Crystal; Symmetry; System; Theory; Result
YbBO3; R-3c; -; r2SCAN; bulk modulus 152 GPa
orthorhombic Ca₃Pb₂Po₆Sn₂SrTe₂; No. 69; -; HSE06 with spin-orbit coupling; "HSE06+SOC band gap 0.00 eV; E_inv (HSE06, negative for inverted bands) -0.63 eV"
rhombohedral CoGaGe₂; No. 166; -; r2SCAN; "crystallographic density Dx 7.07 g/cm3; signed distance to the hull of all other phases (positive above) 67 meV per atom; cohesive energy (E_coh) 3.87 eV atom⁻¹; DOS(EF) 0.27 per eV per atom"
Fe3Co2Rh3; Cmmm; -; r2SCAN; enthalpy of formation -0.10 eV atom⁻¹
LaYHfSe5; P212121; -; r2SCAN+rVV10; enthalpy of formation -1.99 eV atom⁻¹
orthorhombic GaRuSb₂; No. 64; no spin; r2SCAN+rVV10; enthalpy of formation -0.11 eV atom⁻¹
orthorhombic B₃CoFe₃; No. 62; -; r2SCAN; V/N 8.4 Å^3/atom
monoclinic Al₃Se₆Y; No. 15; -; r2SCAN+rVV10; enthalpy of formation -1.27 eV atom⁻¹
Ru34SiO2; P-3m1; -; r2SCAN; enthalpy of formation -0.16 eV atom⁻¹
NbCoB; Pmma; -; r2SCAN; enthalpy of formation -0.55 eV atom⁻¹
monoclinic As₃O₁₂Rb₃Y₂; No. 15; -; r2SCAN; calculated min. direct gap 4.92 eV
monoclinic Au₃RhSb₂; No. 14; -; r2SCAN+rVV10; "crystallographic density Dx 13.00 g/cm3; signed distance to the hull of all other phases (positive above) 137 meV per atom; cohesive energy (E_coh) 3.93 eV atom⁻¹; DOS(EF) 0.35 per eV per atom"
Cu11O8(AsO4)2; P-1; -; r2SCANh; V/N 10.7 Å^3/atom
orthorhombic O₆SnTiY₂; No. 46; -; r2SCAN+rVV10; net magnetic moment μ 0.00 μB per atom
tetragonal GeIn₂O₆Sr; No. 142; -; r2SCAN; enthalpy of formation -2.16 eV atom⁻¹
Sc(BrO3)(SeO4); P3; -; r2SCAN; enthalpy of formation -1.14 eV atom⁻¹